{"compound": "reaction 1/2 [RhCl(CO)2]2(g) + 1/10 Si2H6(g) → Rh(s) + 1/5 SiCl2(g) + 2 CO(g) + 3/5 HCl(g)", "method": "rev-vdW-DF2", "remark": "this method missed its lab check, putting depositions too far uphill", "reaction free energy with each gas at 1 bar (200 °C) [eV]": 0.01, "reaction free energy with each gas at 1 bar (300 °C) [eV]": -0.29, "reaction free energy with each gas at 1 bar (400 °C) [eV]": -0.59}
{"compound": "reaction Ni(PF3)4(g) + 1/2 Si2Cl6(g) + 3/2 H2(g) → NiSi(s) + 4 PF3(g) + 3 HCl(g)", "method": "optB88-vdW//rev-vdW-DF2", "remark": "this method missed its lab check, putting depositions too far uphill", "reaction free energy with each gas at 1 bar (200 °C) [eV]": 0.03, "reaction free energy with each gas at 1 bar (300 °C) [eV]": -0.60, "reaction free energy with each gas at 1 bar (400 °C) [eV]": -1.21}
{"compound": "reaction 1/2 [RuF5]2(g) + 5/4 SiH4(g) → Ru(s) + 5/4 SiF4(g) + 5/2 H2(g)", "method": "RPBE//rev-vdW-DF2", "remark": "this method missed its lab check, putting depositions too far uphill", "reaction free energy with each gas at 1 bar (200 °C) [eV]": -10.45, "reaction free energy with each gas at 1 bar (300 °C) [eV]": -10.66, "reaction free energy with each gas at 1 bar (400 °C) [eV]": -10.88}
{"compound": "reaction 3 AlH3(N(CH3)3)(g) + 1/2 [Cu(Me-amd)]2(g) → CuAl2(s) + AlH2(Me-amd)(g) + 3 N(CH3)3(g) + 7/2 H2(g)", "system": "Me-amd: N,N'-dimethylacetamidinate", "method": "optB88-vdW//rev-vdW-DF2", "remark": "this method missed its lab check, putting depositions too far uphill", "reaction free energy with each gas at 1 bar (200 °C) [eV]": -3.77, "reaction free energy with each gas at 1 bar (300 °C) [eV]": -4.28, "reaction free energy with each gas at 1 bar (400 °C) [eV]": -4.80}